First-principles data

Formula & Symmetry & Functional & Wire-grid extinction ratio at 193 nm [dB] & Wire-grid transmittance at 193 nm [%] \\
\hline
Ba2Zn3Si & Fmmm & Meep, on r2SCAN & 8.3 & 23 \\